Calculated properties

Within r2SCAN meta-GGA, Ba16O48RhTi12Zr3 (space group R3m) is found to have a density of 6.09 g/cm^3, a formation energy with respect to competing phases of 3 meV per atom and an E_coh of 6.44 eV atom⁻¹.
In experiments on Ge2Sb2Te5 (P-3m1), the density is 6.441 g/cm³ (trigonal, X-ray density). hexagonal GST was studied in vdW-DF-cx, where its density equals 6.47 g/cm^3 and its formation energy with respect to competing phases equals 2 meV per atom.
Within r2SCAN meta-GGA, HgLa3N (space group C2/m) is found to have a density of 7.88 g/cm^3, a formation energy with respect to competing phases of -64 meV per atom, an E_coh of 4.35 eV atom⁻¹ and an electronic density of states at the Fermi level N(E_F) of 0.44 per eV per atom.
Within r2SCAN meta-GGA, BaGeO6Te (space group P312) is found to have a density of 5.44 g/cm^3, a formation energy with respect to competing phases of -55 meV per atom and an E_coh of 4.76 eV atom⁻¹.
Within r2SCAN meta-GGA, N16Nb15Ru (space group Fmm2) is found to have a density of 8.37 g/cm^3, a formation energy with respect to competing phases of 99 meV per atom, an E_coh of 6.79 eV atom⁻¹ and an electronic density of states at the Fermi level N(E_F) of 0.17 per eV per atom.
Within r2SCAN meta-GGA, IrLi (space group Pmmn) is found to have a density of 12.31 g/cm^3, a formation energy with respect to competing phases of 39 meV per atom, an E_coh of 4.58 eV atom⁻¹ and an electronic density of states at the Fermi level N(E_F) of 0.56 per eV per atom.
Within r2SCAN meta-GGA, β-B2HfO5 is found to have a density of 6.85 g/cm^3, a formation energy with respect to competing phases of -24 meV per atom and an E_coh of 7.16 eV atom⁻¹.
La16MnCu15Sb32 (space group I-42m) was studied in r²SCAN+rVV10, where its density equals 7.44 g/cm^3, its formation energy with respect to competing phases equals 0 meV per atom, its E_coh equals 4.32 eV atom⁻¹ and its electronic density of states at the Fermi level N(E_F) equals 0.27 per eV per atom.
Within r2SCAN meta-GGA, Y3Mg2Cd (space group P-3m1) is found to have a density of 4.37 g/cm^3, a formation energy with respect to competing phases of 4 meV per atom, an E_coh of 3.02 eV atom⁻¹ and an electronic density of states at the Fermi level N(E_F) of 1.06 per eV per atom.
Within r2SCAN meta-GGA, NSSc2 (space group R-3m) is found to have a density of 3.94 g/cm^3, a formation energy with respect to competing phases of 44 meV per atom, an E_coh of 6.06 eV atom⁻¹ and an electronic density of states at the Fermi level N(E_F) of 0.36 per eV per atom.
Within r2SCAN meta-GGA, S3Tm4 (space group R-3m) is found to have a density of 8.42 g/cm^3, a formation energy with respect to competing phases of 23 meV per atom and an electronic density of states at the Fermi level N(E_F) of 0.36 per eV per atom.
Ge3Mn2O8 (space group C2/m) was studied in r²SCAN+U, where its density equals 5.43 g/cm^3 and its formation energy with respect to competing phases equals 4 meV per atom.
BaSnO2 (space group P21/c) was studied in r2SCAN meta-GGA, where its density equals 6.04 g/cm^3, its formation energy with respect to competing phases equals 89 meV per atom and its E_coh equals 4.94 eV atom⁻¹.
Within DFT (PBEsol), Pd2Pt3Sr (space group P6/mmm) is found to have a density of 13.52 g/cm^3, a formation energy with respect to competing phases of -11 meV per atom and an electronic density of states at the Fermi level N(E_F) of 0.60 per eV per atom.
Cs3F6La (space group P2_1/c) was studied in r2SCAN meta-GGA, where its density equals 4.26 g/cm^3, its formation energy with respect to competing phases equals 24 meV per atom and its E_coh equals 4.63 eV atom⁻¹.
Within r2SCAN meta-GGA, BiO64V15Zn24 (space group Cm) is found to have a density of 5.09 g/cm^3, a formation energy with respect to competing phases of 15 meV per atom and an E_coh of 4.87 eV atom⁻¹.